Calculated properties

At the r2SCAN level, HgNpO4 (Cmmm, no. 65) shows a K_0 of 72 GPa.